We ran r²SCAN+rVV10 on tetragonal (P42/nmc) HfO2 with Al on 6.25% of the cation sites and H on 3.12% of the anion sites (stress-free, one quasi-random Hf30Al2O62H2 cell) and found that its ECN of H is 2.6 and its average length of bonds to H is 2.073 Å. We ran r²SCAN+rVV10 on cation-anion co-doped m-ZrO2 (P21/c), Sc on 6.25% of cation sites, H on 3.12% of anion sites (no applied stress, one SQS realization with cell contents Zr30Sc2O62H2) and found that its ECN of H is 3.0 and its average length of bonds to H is 2.147 Å.